Simulation summary

r2SCAN+rVV10+SOC run on PbHg2ZnTe4 (P-4m2) finished: theoretical minimum vertical band gap = 0.678 eV
HSE06+D3 run on Sb2Se2Te (R-3m), +4.5% shear deformation between [11-20] and [0001] finished: theoretical minimum vertical band gap = 0.829 eV, energy difference ΔE with respect to the unstrained lattice = 2.138 meV per atom, shear stress = 0.568 GPa
HSE06 hybrid DFT run on AlSiTe (R-3m) finished: theoretical minimum vertical band gap = 1.952 eV
HSE06 hybrid DFT run on ZrGeO4 (Cmmm) finished: theoretical minimum vertical band gap = 3.130 eV
PBEsol+D3(BJ) run on Mg5SeTe4 (I-4m2) finished: theoretical minimum vertical band gap = 2.411 eV
HSE06 hybrid DFT run on CdB2GeO6 (R-3) finished: theoretical minimum vertical band gap = 5.770 eV, directionally averaged hole effective mass (harmonic mean) = 1.607 m0, G_Hill = 74.20 GPa, Hill-averaged Young's modulus = 193.1 GPa, single-crystal elastic constant C11 = 366.5 GPa, single-crystal elastic constant C12 = 127.1 GPa
HSE06+D3(BJ) run on ScSbSe3 (P2_1/m), +2% axial strain along [100] at fixed cross-section finished: theoretical minimum vertical band gap = 1.322 eV, energy difference ΔE with respect to the unstrained lattice = 2.700 meV per atom, uniaxial stress (tension positive) = 1.752 GPa
evGW@r2SCAN run on LaSeCl (F-43m) finished: theoretical minimum vertical band gap = 5.415 eV
GW (G₀W₀@HSE06) run on Al5AsSb4 (I-4), under 1.5 GPa pressure finished: theoretical minimum vertical band gap = 2.332 eV
HSE06 hybrid DFT run on Cs2SrOsO6 (Fm-3m), using the Rb2SrOsO6 cell parameters finished: theoretical minimum vertical band gap = 2.338 eV
DD-RSH-CAM run on 3R-WS2 (R3m), -2.4% uniaxial strain along [1-100], other dimensions held finished: theoretical minimum vertical band gap = 2.694 eV [experiment: unstrained WS2 (3R, R3m): smallest direct gap = 2.06 eV (77 K, A exciton transition energy, exciton binding not added)]
DFT-LDA run on hexagonal La2O3 (P-3m1), +1.5% axial strain along [1-100] at fixed cross-section finished: theoretical minimum vertical band gap = 3.815 eV [experiment: La2O3 (C-form, Ia-3): optical gap = 5.6 eV (film, onset of strong absorption, UV absorption edge)]